formula, space group, system, method, remark, result
ZrPd6In, P4/mmm, -, AM05, -, density of states N(E) averaged over approximately EF ± 0.4 eV 0.458 states/eV per atom
tetragonal Sr₈PtBi₅, #82, -, HLE17, -, density of states N(E) averaged over approximately EF ± 0.4 eV 0.583 states/eV per atom
rhombohedral HgGa₄Sb₄Se, #160, "zinc-for-gallium substitution (ZnGa) (site 4 of 4), 1/16 substitution", HSE, doubtful: it includes the strain energy of another functional's geometry, energy of substitution 0.61 eV
Ba2MoO4, I4/mmm, -, HSE, -, density of states N(E) averaged over approximately EF ± 0.4 eV 0.304 states/eV per atom
monoclinic AuAg₅, #6, -, vdW-DF, -, density of states N(E) averaged over approximately EF ± 0.4 eV 0.274 states/eV per atom
trigonal HfTiN, #156, "neutral native titanium interstitial (Tiᵢ), 27-atom simulation cell, with respect to the elemental phases", HSE, doubtful: it includes the strain energy of another functional's geometry, defect formation enthalpy ΔHf 3.92 eV
rock-salt CaPo, -, -, r²SCAN, -, average volume per atom 35.0 Å^3/atom
Pt2Cu, Pnma, "(001) surface, 12.2 Å film", GGA-PBEsol, -, specific surface energy 1.97 J/m²
cubic V₃Ga₂N, #213, -, LDA, -, density of states N(E) averaged over approximately EF ± 0.4 eV 0.660 states/eV per atom
rhombohedral Cd₄HgSe₅, #160, "(11-20) surface plane, film thickness 6.5 Å", MGGAC, -, E_vac − E_CBM 3.99 eV
monoclinic NbMoAl₆, #12, "(010) surface plane, film thickness 3.9 Å", r²SCAN, -, net spin moment 0.07 Bohr magnetons per atom
monoclinic KNaRu₂O₆, #15, "(001) surface plane, film thickness 6.8 Å", GGA-PBEsol, not the ground state, maximum local spin moment 0.375 μ_B